r2SCAN+rVV10 predicts that the band of the Si-O stretch of OH bonded to Si and Zr (one mode per cell) at the reacting site after the step O-SiMe3* + ZrCl4 → O-ZrCl3* + SiMe3Cl (earlier: SiMe3(NMe2) binds at O-H and loses NMe2 as HNMe2) on α-cristobalite SiO₂(101) surface with 4.9 single silanol groups per nm² (slab model with a cell area of 1.6 nm²) (remark: such values missed their lab check in r2SCAN+rVV10; the product may have lower forms; less sure, as it couples to atoms that were held) has a band position (harmonic approximation) of 836 cm⁻¹.